Compound & Case & Theory & Remark & Result \\
\hline
ZnO (P63mc) with Ca on 6.25% of the Zn sites (2.6×10²¹ cm⁻³) & periodic array of neutral dopants, at the undoped r2SCAN lattice, no spin-orbit coupling & LAK on r2SCAN geometries & not checked against measurements & folding-corrected conduction band slope dE/dk relative to the undoped band's, at the energy one electron per dopant would fill up to 1.01; Bloch character of the unfolded conduction band at the filling level for one electron per dopant atom 93 %; Ca-projected weight of the conduction band at the E$_F$ expected for one electron per dopant 0.8 %; contribution of the replaced host atom to the conduction band before doping, at the Fermi level for one electron per dopant 2.7 % \\
C-doped SiGe (F-43m, 2.2×10²⁰ cm⁻³, 0.926% of Si sites substituted) & ordered alloy, periodic array of neutral dopants, at the undoped r2SCAN lattice, no spin-orbit coupling & LAK on r2SCAN geometries & not checked against measurements & folding-corrected conduction band slope dE/dk relative to the undoped band's, at the energy one electron per dopant would fill up to 0.95; Bloch character of the unfolded conduction band at the filling level for one electron per dopant atom 90 %; C-projected weight of the conduction band at the E$_F$ expected for one electron per dopant 1.3 %; contribution of the replaced host atom to the conduction band before doping, at the Fermi level for one electron per dopant 0.4 % \\
germanium (space group Fd-3m) with a substitutional indium concentration of 1.4×10²¹ atoms/cm³ (3.12 at.%) & periodic array of neutral dopants, at the undoped r2SCAN lattice, no spin-orbit coupling, conduction band edge taken at L & HSE06 on r2SCAN geometries & not checked against measurements & band velocity at the Fermi surface normalized to the undoped band's (corrected for the dopant array's band folding) 1.01; Bloch spectral weight of the unfolded band at the Fermi level E$_F$ 81 %; site-projected band weight on In (Fermi surface) 7.1 %; host band weight on the substitution site before doping (at the Fermi surface) 3.1 % \\
F-43m GaAs with [Cd_Ga] = 1.4×10²¹ cm⁻³ (6.25% of Ga sites) & periodic array of neutral dopants, at the undoped r2SCAN lattice, no spin-orbit coupling & TASK on r2SCAN geometries & not checked against measurements & band velocity at the Fermi surface normalized to the undoped band's (corrected for the dopant array's band folding) 0.95; Bloch spectral weight of the unfolded band at the Fermi level E$_F$ 76 %; site-projected band weight on Cd (Fermi surface) 6.1 %; host band weight on the substitution site before doping (at the Fermi surface) 1.7 % \\
SiGe (F-43m) with Al on 3.12% of the Si sites (7.3×10²⁰ cm⁻³) & ordered alloy, periodic array of neutral dopants, at the undoped r2SCAN lattice, no spin-orbit coupling & TASK on r2SCAN geometries & not checked against measurements & band velocity at the Fermi surface normalized to the undoped band's (corrected for the dopant array's band folding) 0.98; Bloch spectral weight of the unfolded band at the Fermi level E$_F$ 93 %; site-projected band weight on Al (Fermi surface) 2.3 %; host band weight on the substitution site before doping (at the Fermi surface) 1.2 % \\
gallium-doped Si$_3$Ge (P-4m2) containing 7.5×10²⁰ cm⁻³ of substitutional Ga_Ge (6.25% of that sublattice) & ordered alloy, periodic array of neutral dopants, at the undoped r2SCAN lattice, no spin-orbit coupling & TASK on r2SCAN geometries & not checked against measurements & band velocity at the Fermi surface normalized to the undoped band's (corrected for the dopant array's band folding) 0.99; Bloch spectral weight of the unfolded band at the Fermi level E$_F$ 94 %; site-projected band weight on Ga (Fermi surface) 4.9 %; host band weight on the substitution site before doping (at the Fermi surface) 2.2 % \\
heavily fluorine-doped ZnO (P63mc, 2.78% of the oxygen replaced, 1.2×10²¹ dopant atoms/cm³) & periodic array of neutral dopants, at the undoped r2SCAN lattice, no spin-orbit coupling & TASK on r2SCAN geometries & not checked against measurements & band velocity at the Fermi surface normalized to the undoped band's (corrected for the dopant array's band folding) 0.99; Bloch spectral weight of the unfolded band at the Fermi level E$_F$ 99 %; site-projected band weight on F (Fermi surface) 0.8 %; host band weight on the substitution site before doping (at the Fermi surface) 1.5 % \\
Si-doped In$_2$O$_3$ (Ia-3, 6.25% of In sites substituted, 1.9×10²¹ cm⁻³) & periodic array of neutral dopants, site beside 6 O, at the undoped r2SCAN lattice, site symmetry -3, no spin-orbit coupling & LAK on r2SCAN geometries & not checked against measurements; another form is close in energy, and other methods may prefer it & band velocity at the Fermi surface normalized to the undoped band's (corrected for the dopant array's band folding) 0.97; Bloch spectral weight of the unfolded band at the Fermi level E$_F$ 93 %; site-projected band weight on Si (Fermi surface) 1.2 %; host band weight on the substitution site before doping (at the Fermi surface) 3.5 % \\
InAs (F-43m) with Bi on 3.12% of the As sites (5.6×10²⁰ cm⁻³) & periodic array of neutral dopants, at the undoped r2SCAN+rVV10 lattice, no spin-orbit coupling & LAK on r2SCAN geometries & not checked against measurements & folding-corrected conduction band slope dE/dk relative to the undoped band's, at the energy one electron per dopant would fill up to 1.01; Bloch character of the unfolded conduction band at the filling level for one electron per dopant atom 97 %; Bi-projected weight of the conduction band at the E$_F$ expected for one electron per dopant 1.2 %; contribution of the replaced host atom to the conduction band before doping, at the Fermi level for one electron per dopant 1.2 % \\
P-doped SiGe (F-43m, 8.7×10²⁰ cm⁻³, 3.7% of Ge sites substituted) & ordered alloy, periodic array of neutral dopants, at the undoped r2SCAN lattice, no spin-orbit coupling & DFT-r2SCAN & not checked against measurements & band velocity at the Fermi surface normalized to the undoped band's (corrected for the dopant array's band folding) 0.98; Bloch spectral weight of the unfolded band at the Fermi level E$_F$ 94 %; site-projected band weight on P (Fermi surface) 5.6 %; host band weight on the substitution site before doping (at the Fermi surface) 2.0 % \\
Zn-doped InAs (F-43m, 5.6×10²⁰ cm⁻³, 3.12% of In sites substituted) & periodic array of neutral dopants, at the undoped r2SCAN+rVV10 lattice, no spin-orbit coupling & LAK on r2SCAN geometries & not checked against measurements & band velocity at the Fermi surface normalized to the undoped band's (corrected for the dopant array's band folding) 0.99; Bloch spectral weight of the unfolded band at the Fermi level E$_F$ 98 %; site-projected band weight on Zn (Fermi surface) 1.6 %; host band weight on the substitution site before doping (at the Fermi surface) 0.8 % \\
F-43m GaAs with [Be_Ga] = 1.4×10²¹ cm⁻³ (6.25% of Ga sites) & periodic array of neutral dopants, at the undoped r2SCAN lattice, no spin-orbit coupling & TASK on r2SCAN geometries & not checked against measurements & band velocity at the Fermi surface normalized to the undoped band's (corrected for the dopant array's band folding) 0.98; Bloch spectral weight of the unfolded band at the Fermi level E$_F$ 98 %; site-projected band weight on Be (Fermi surface) 1.3 %; host band weight on the substitution site before doping (at the Fermi surface) 1.7 % \\
Si (Fd-3m) with Ge on 0.781% of the Si sites (3.9×10²⁰ cm⁻³) & periodic array of neutral dopants, at the undoped r2SCAN lattice, no spin-orbit coupling & DFT-r2SCAN & not checked against measurements & folding-corrected conduction band slope dE/dk relative to the undoped band's, at the energy one electron per dopant would fill up to 1; Bloch character of the unfolded conduction band at the filling level for one electron per dopant atom 100 %; Ge-projected weight of the conduction band at the E$_F$ expected for one electron per dopant 0.9 %; contribution of the replaced host atom to the conduction band before doping, at the Fermi level for one electron per dopant 0.8 % \\
InAs (F-43m) with B on 3.12% of the In sites (5.6×10²⁰ cm⁻³) & periodic array of neutral dopants, at the undoped r2SCAN+rVV10 lattice, no spin-orbit coupling & LAK on r2SCAN geometries & not checked against measurements & folding-corrected conduction band slope dE/dk relative to the undoped band's, at the energy one electron per dopant would fill up to 0.93; Bloch character of the unfolded conduction band at the filling level for one electron per dopant atom 73 %; B-projected weight of the conduction band at the E$_F$ expected for one electron per dopant 2.1 %; contribution of the replaced host atom to the conduction band before doping, at the Fermi level for one electron per dopant 1.9 % \\
B-doped SiGe (F-43m, 7.3×10²⁰ cm⁻³, 3.12% of Ge sites substituted) & ordered alloy, periodic array of neutral dopants, at the undoped r2SCAN lattice, no spin-orbit coupling & LAK on r2SCAN geometries & not checked against measurements & band velocity at the Fermi surface normalized to the undoped band's (corrected for the dopant array's band folding) 0.99; Bloch spectral weight of the unfolded band at the Fermi level E$_F$ 98 %; site-projected band weight on B (Fermi surface) 1.5 %; host band weight on the substitution site before doping (at the Fermi surface) 1.8 % \\
3C-SiC:Sb (F-43m, 1.56% of Si sites, [Sb] = 7.6×10²⁰ cm⁻³) & periodic array of neutral dopants, at the undoped r2SCAN lattice, no spin-orbit coupling & DFT-r2SCAN & not checked against measurements & band velocity at the Fermi surface normalized to the undoped band's (corrected for the dopant array's band folding) 0.99; Bloch spectral weight of the unfolded band at the Fermi level E$_F$ 99 %; site-projected band weight on Sb (Fermi surface) 4.7 %; host band weight on the substitution site before doping (at the Fermi surface) 1.1 % \\
InGaZnO4 (R3m) with Tl on 25% of the Ga sites (3.1×10²¹ cm⁻³) & crystal with Ga and Zn in separate layers, periodic array of neutral dopants, at the undoped r2SCAN lattice, no spin-orbit coupling & TASK on r2SCAN geometries & not checked against measurements & folding-corrected conduction band slope dE/dk relative to the undoped band's, at the energy one electron per dopant would fill up to 0.83; Bloch character of the unfolded conduction band at the filling level for one electron per dopant atom 56 %; Tl-projected weight of the conduction band at the E$_F$ expected for one electron per dopant 34 %; contribution of the replaced host atom to the conduction band before doping, at the Fermi level for one electron per dopant 4.8 % \\
In-doped Si$_3$Ge (P-4m2, 1.5×10²¹ cm⁻³, 12.5% of Ge sites substituted) & ordered alloy, periodic array of neutral dopants, at the undoped r2SCAN lattice, no spin-orbit coupling & DFT-r2SCAN & not checked against measurements; the mass is rough, as the band is strongly mixed & band velocity at the Fermi surface normalized to the undoped band's (corrected for the dopant array's band folding) 0.98 \\
F-43m GaAs with [Ge_As] = 1.4×10²¹ cm⁻³ (6.25% of As sites) & periodic array of neutral dopants, at the undoped r2SCAN lattice, no spin-orbit coupling & LAK on r2SCAN geometries & not checked against measurements & band velocity at the Fermi surface normalized to the undoped band's (corrected for the dopant array's band folding) 1.03; Bloch spectral weight of the unfolded band at the Fermi level E$_F$ 76 %; site-projected band weight on Ge (Fermi surface) 13 %; host band weight on the substitution site before doping (at the Fermi surface) 4.4 % \\
4H-SiC (P63mc) doped with nitrogen to 1.0×10²¹ cm⁻³ (2.08% of the carbon sites) & periodic array of neutral dopants, site beside 4 Si (quasi-cubic), at the undoped r2SCAN lattice, site symmetry 3m, no spin-orbit coupling & TASK on r2SCAN geometries & not checked against measurements; another form is close in energy, and other methods may prefer it & band velocity at the Fermi surface normalized to the undoped band's (corrected for the dopant array's band folding) 1.05; Bloch spectral weight of the unfolded band at the Fermi level E$_F$ 95 %; site-projected band weight on N (Fermi surface) 3.0 %; host band weight on the substitution site before doping (at the Fermi surface) 1.0 % \\
InAs (F-43m) with Ge on 6.25% of the As sites (1.1×10²¹ cm⁻³) & periodic array of neutral dopants, at the undoped r2SCAN+rVV10 lattice, no spin-orbit coupling & LAK on r2SCAN geometries & not checked against measurements & band velocity at the Fermi surface normalized to the undoped band's (corrected for the dopant array's band folding) 1.04; Bloch spectral weight of the unfolded band at the Fermi level E$_F$ 72 %; site-projected band weight on Ge (Fermi surface) 14 %; host band weight on the substitution site before doping (at the Fermi surface) 4.5 % \\
Si-doped InAs (F-43m, 2.8×10²⁰ cm⁻³, 1.56% of In sites substituted) & periodic array of neutral dopants, at the undoped r2SCAN+rVV10 lattice, no spin-orbit coupling & DFT-r2SCAN & not checked against measurements & band velocity at the Fermi surface normalized to the undoped band's (corrected for the dopant array's band folding) 0.98; Bloch spectral weight of the unfolded band at the Fermi level E$_F$ 90 %; site-projected band weight on Si (Fermi surface) 3.7 %; host band weight on the substitution site before doping (at the Fermi surface) 1.0 % \\
3C-SiC:Sn (F-43m, [Sn] = 1.5×10²¹ cm⁻³, 3.12% of C sites) & periodic array of neutral dopants, at the undoped r2SCAN lattice, no spin-orbit coupling & DFT-r2SCAN & not checked against measurements & folding-corrected conduction band slope dE/dk relative to the undoped band's, at the energy one electron per dopant would fill up to 1; Bloch character of the unfolded conduction band at the filling level for one electron per dopant atom 83 %; Sn-projected weight of the conduction band at the E$_F$ expected for one electron per dopant 4.6 %; contribution of the replaced host atom to the conduction band before doping, at the Fermi level for one electron per dopant 0.9 % \\
silicon (space group Fd-3m) with a substitutional lead concentration of 1.5×10²¹ atoms/cm³ (3.12 at.%) & periodic array of neutral dopants, at the undoped r2SCAN lattice, no spin-orbit coupling & HSE06 on r2SCAN geometries & not checked against measurements & folding-corrected conduction band slope dE/dk relative to the undoped band's, at the energy one electron per dopant would fill up to 1.01; Bloch character of the unfolded conduction band at the filling level for one electron per dopant atom 96 %; Pb-projected weight of the conduction band at the E$_F$ expected for one electron per dopant 5.0 %; contribution of the replaced host atom to the conduction band before doping, at the Fermi level for one electron per dopant 3.1 % \\